| crystal | symmetry | case | theory | remark | engineering tensile strain at peak stress [%] |
|---|---|---|---|---|---|
| cadmium(II) sulfide | P6₃mc, #186 | wurtzite-type, stretched along [101̄0] with transverse and shear stresses relaxed to zero | r²SCAN | not checked against measurements; the crystal gives way abruptly | 20.3 |
| Ag₃Sn | Pmmn, #59 | D0a with b < c < a, tensile loading in the [001] direction, remaining five stress components at zero | r²SCAN | not checked against measurements; in r2SCAN an instability sets in before the peak | 20 |